Computed values

Q: What does r²SCAN give for the scandium rhodium silicide Sc3Rh2Si4 in C2/m, No. 12?
A: The plasma frequency ω_p is 2.82 eV, the rms band velocity at the Fermi level is 3.09 ×10⁵ m/s, the ρ_0λ product is 20.9 ×10⁻¹⁶ Ω m², the lowest plasma frequency ω_p is 1.81 eV, the largest principal plasma frequency is 3.26 eV and the resistivity scaling figure of merit ρλ for the best axis is 14.5 ×10⁻¹⁶ Ω m².

Q: What does r2SCAN+U+rVV10 give for C4H8O8V in Aea2, No. 41?
A: The magnetic moment at the V site is 0.72 Bohr magnetons.